Calculated properties

With r2SCAN+rVV10, we obtain for RbRuCl6 (No. 148) a net magnetic moment μ of 0.00 μB/atom. With r2SCAN meta-GGA, we obtain for HfRhGe (No. 62) a net magnetic moment μ of 0.00 μB/atom.